Calculations on Ba2IrO5 (Pnma) with r2SCAN yield an electron effective mass me* along the b direction of 1.7 m₀, an effective mass of electrons along the crystallographic a axis of 3.1 m₀ and an electron effective mass me* along the c direction of 18 m₀. With r2SCAN+rVV10, we obtain for C6H16GaNO (P21) an electron effective mass me* at 3° from a of 1.0 m₀, an electron effective mass me* along the b direction of 1.1 m₀ and a me* at 3° from the ab-plane normal of 8.2 m₀. Calculations on monoclinic K2TeBr6 (P21/c) with r2SCAN+rVV10 yield an electron effective mass me* along the b direction of 0.60 m₀, a me* at 16° from the ab-plane normal of 0.74 m₀ and an electron effective mass me* at 16° from a of 1.2 m₀. Calculations on ordered Hg0.5Zn0.5Se (Pmn21) with r2SCAN+rVV10 yield an effective mass of electrons along the crystallographic a axis of 0.049 m₀, an electron effective mass me* along the b direction of 0.068 m₀ and an electron effective mass me* along the c direction of 0.074 m₀. With r2SCAN+rVV10, we obtain for C17H14N4S (P21) an electron effective mass me* along the b direction of 2.9 m₀ and an electron effective mass me* at 7° from a of 6.7 m₀. With r2SCAN+rVV10, we obtain for SrCa2P2 (P-3m1) an electron effective mass in the ab plane of 0.78 m₀ and an electron effective mass me* along the c direction of 0.88 m₀. With r2SCAN+rVV10, we obtain for Na3Sr2NbSe6 (C2/m) an electron effective mass me* along the b direction of 1.1 m₀, an electron effective mass me* at 3° from a of 1.1 m₀ and a me* at 3° from the ab-plane normal of 1.3 m₀. With r2SCAN+U+rVV10, we obtain for AgFe2Cl8 (C2/m) an electron effective mass me* along the c direction of 7.3 m₀, an electron effective mass m* parallel to the reciprocal axis a* of 22 m₀ and an electron effective mass me* along the b direction of 23 m₀.